Q: What does RPBE give for the Cu adatom on fcc Cu(331) (in a larger cell of 180 sites, ideal cut) (remark: the same calculation in r2SCAN missed its lab check)?
A: The migration barrier (along [-110]) is 0.30 eV and the migration barrier (across [-110]) is 0.70 eV.